Calculated properties

With HSE06, we obtain for a pair made of a calcium dopant on a gallium site and a sulfur dopant on a nitrogen site in GaN (gallium nitride) (charge +1, spin 1/2, about Cs symmetry, nucleus: N with 3 Ga at 1.95 to 2.02 Å and 1 Ca at 2.22 Å, with the most spin) an isotropic ¹⁴N hyperfine coupling a of 29.4 MHz, an axial ¹⁴N hyperfine coupling b (A∥ = a + 2b) of 36.1 MHz, a quadrupole coupling eQVzz/h of ¹⁴N of 3.82 MHz, a field-gradient asymmetry η of 0.06, a net spin on the atom (in its Voronoi cell) of 0.764 electrons and a net s spin on the atom (in its PAW sphere) of 0.020 electrons.
With r2SCAN on HSE06 geometries, we obtain for a pair made of a germanium dopant on an aluminum site and a hafnium dopant on an aluminum site in AlN (aluminum nitride) (charge -1, spin 1/2, about Cs symmetry, nucleus: N with 3 Al at 1.86 to 1.89 Å and 1 Hf at 2.11 Å, 2.11 Å from the atom with the most spin, mean of 2 alike) (remark: in a test radical the isotropic part was over 25% off the all-electron value) an isotropic ¹⁴N hyperfine coupling a of 3.66 MHz and an axial ¹⁴N hyperfine coupling b (A∥ = a + 2b) of 1.48 MHz.